Computed values

[CHGNet 0.3.0 (machine-learned potential)] NaNCO [#160], under 4 GPa pressure (remark: without LO-TO splitting): highest optical phonon frequency at Γ = 2238 cm⁻¹
[PET-MAD-S 1.6 (machine-learned potential)] intermetallic LuAg2 [#191] (remark: without LO-TO splitting): highest optical phonon frequency at Γ = 173 cm⁻¹
[DFT-r2SCAN] Au2CoSn [F-43m] (remark: doubtful; without LO-TO splitting): highest optical phonon frequency at Γ = 129 cm⁻¹
[PET-MAD-S 1.6 (machine-learned potential)] Hg3Zn3S2Se4 [P3m1] (remark: without LO-TO splitting): highest optical phonon frequency at Γ = 303 cm⁻¹
[MACE-MPA-0 (machine-learned potential)] Ga7Sb3As4 [#160] (remark: without LO-TO splitting): highest optical phonon frequency at Γ = 240 cm⁻¹
[DFT-PBEsol] Sn3STe2 [#8] (remark: without LO-TO splitting): highest optical phonon frequency at Γ = 181 cm⁻¹
[PET-OMAD-S+D3(BJ) (machine-learned potential)] AlAsSiS [#156] (remark: doubtful: it relaxed to a cell whose proportions differ from the given one's by over 8%; without LO-TO splitting): highest optical phonon frequency at Γ = 499 cm⁻¹
[SG4] Sn3SiO8 [#21] (remark: without LO-TO splitting): highest optical phonon frequency at Γ = 829 cm⁻¹
[GFN1-xTB (tight binding)] intermetallic TaPt7 [#225] (remark: without LO-TO splitting): highest optical phonon frequency at Γ = 171 cm⁻¹
[DFT-PBEsol] Li9NTe3 [Pm-3m] (remark: without LO-TO splitting): highest optical phonon frequency at Γ = 500 cm⁻¹
[DFT-PBEsol] yttrium silver silicide (YAg2Si2) [#139] (remark: without LO-TO splitting): highest optical phonon frequency at Γ = 488 cm⁻¹
[SevenNet-0 (machine-learned potential)] intermetallic Pd2CoSn [#216] (remark: without LO-TO splitting): highest optical phonon frequency at Γ = 168 cm⁻¹
[MACE-MPA-0+D3(BJ) (machine-learned potential)] C3H6N6O5 [#14] (remark: without LO-TO splitting): highest optical phonon frequency at Γ = 3493 cm⁻¹
[MACE-MPA-0 (machine-learned potential)] intermetallic FeNi2 [#62] (remark: without LO-TO splitting): highest optical phonon frequency at Γ = 258 cm⁻¹
[MACE-MPA-0 (machine-learned potential)] SnZn3Se3Te [R3m] (remark: without LO-TO splitting): highest optical phonon frequency at Γ = 215 cm⁻¹
[DFT-PBEsol] intermetallic UCr2 [#74] (remark: without LO-TO splitting): highest optical phonon frequency at Γ = 372 cm⁻¹